Compound & Symmetry & System & lab value & Functional & Remark & Surface formation energy [J m⁻²] \\
\hline
trigonal ordered Hf$_{0.75}$Ti$_{0.25}$As(11$\bar{2}$0) & P3m1 & 9.3-Å-thick slab & - & DFT (PBEsol) & - & 1.67 \\
tetragonal Mg$_4$ZrAg$_5$(110) & P4/mmm & 4.5-Å-thick slab & - & HSE06 hybrid DFT & doubtful: it includes the strain energy of another functional's geometry & 0.99 \\
rhombohedral Mo$_4$C$_3$(11$\bar{2}$0) & R3m & 6.0-Å-thick slab & - & SevenNet-0 (machine-learned potential) & - & 2.29 \\
monoclinic RbLiCdS$_2$(010) & C2/m & 8.4-Å-thick slab & - & r2SCAN+D3(BJ)-ATM & doubtful: it includes the strain energy of another functional's geometry & 0.53 \\
tetragonal BaWFeP$_2$(100) & I$\bar{4}$m2 & 3.8-Å-thick slab & - & DFT (PBEsol) & - & 1.46 \\
tetragonal ordered Ba$_{0.5}$Ca$_{0.5}$(110) & P4/nmm & 9.9-Å-thick slab & - & HSE06 hybrid DFT & doubtful: it includes the strain energy of another functional's geometry & 0.38 \\
rhombohedral Ga$_4$N$_3$P(11$\bar{2}$0) & R3m & 5.0-Å-thick slab & - & HSE06 hybrid DFT & doubtful: it includes the strain energy of another functional's geometry & 1.09 \\
L10 AuCu & P4/mmm & (101) surface, 11.1 Å film & - & WC & doubtful: it includes the strain energy of another functional's geometry & 1.46 \\
CsAsH & C2/m & (010) surface, 5.6 Å film & - & DFT-LDA & doubtful: it includes the strain energy of another functional's geometry & 0.36 \\
tetragonal CaFeNiSi$_2$(100) & I$\bar{4}$m2 & 7.7-Å-thick slab & - & HSE06 hybrid DFT & doubtful: it includes the strain energy of another functional's geometry & 0.94 \\
orthorhombic ZrMoSi(001) & Pnma & 8.2-Å-thick slab & - & MS-B86bl & doubtful: it includes the strain energy of another functional's geometry & 2.48 \\
cubic VCrFe$_2$(110) & F$\bar{4}$3m & 4.0-Å-thick slab & - & r2SCAN meta-GGA & doubtful: it includes the strain energy of another functional's geometry & 2.79 \\
hexagonal LaPtBi(11$\bar{2}$0) & P6$_3$mc & 7.1-Å-thick slab & - & r2SCAN+SOC & doubtful: it includes the strain energy of another functional's geometry & 0.96 \\
hexagonal Ni$_2$Sn$_3$(0001) & P6$_3$/mmc & 6.2-Å-thick slab & - & DFT (PBEsol) & - & 0.91 \\
tetragonal Mg$_4$Rh$_3$Cu(100) & I4/mmm & 8.7-Å-thick slab & - & r2SCAN meta-GGA & - & 1.53 \\
rhombohedral YBiO$_3$(0001) & R$\bar{3}$ & 14.8-Å-thick slab & - & MS1 & doubtful: it includes the strain energy of another functional's geometry & 1.11 \\
orthorhombic AuAg(110) & Pmma & 12.2-Å-thick slab & - & HSEsol & doubtful: it includes the strain energy of another functional's geometry & 1.19 \\
orthorhombic Pt$_6$Cu$_5$As(001) & Immm & 17.6-Å-thick slab & - & HSE06 hybrid DFT & doubtful: it includes the strain energy of another functional's geometry & 1.88 \\
Ni5Cu & P-6m2 & (11-20) surface, 4.9 Å film & - & DFT (PBEsol) & - & 2.60 \\
tetragonal Au$_4$Cu(101) & I4/mmm & 8.5-Å-thick slab & Cu0.2Au0.8 (alloy): mean surface energy 1.14 J/m² (1123 K) & EAM (force field) & - & 1.25 \\
trigonal BaFeTeO$_6$(11$\bar{2}$0) & P312 & 10.2-Å-thick slab & - & r2SCAN+rVV10 & doubtful: it includes the strain energy of another functional's geometry & 0.89 \\
tetragonal MgZr$_4$Rh$_5$(101) & P4/mmm & 12.7-Å-thick slab & - & HSE06 hybrid DFT & doubtful: it includes the strain energy of another functional's geometry & 2.04 \\
orthorhombic CdHg$_4$STe$_4$(100) & Imm2 & 6.8-Å-thick slab & - & PET-OMat-S (machine-learned potential) & - & 0.14 \\
tetragonal WRhPt(110) & I4mm & 5.8-Å-thick slab & - & r2SCAN meta-GGA & - & 2.80 \\